Compound & Symmetry & Case & Theory & Remark & Result \\
\hline
CaBa$_{8}$ & I4/mmm & (101) slab, thickness t = 11.2 Å & DFT-LDA & - & density of states within about 0.2 eV of the Fermi level 2.116 states/eV per atom \\
Al$_{3}$Ga$_{5}$P$_{5}$As$_{3}$ & Pm & selenium at the phosphorus position (site 5 of 5), 1-in-10 replacement & DFT-LDA & doubtful: it includes the strain energy of another functional's geometry & substitution energy 0.34 eV \\